Simulation summary

Compound & Space group & System & Functional & DOS near EF (about ±0.2 eV) [states/eV per atom] \\
\hline
AuSiY(11-20) surface & P-6m2 & 6.4-Å-thick slab & MS1 & 0.529 \\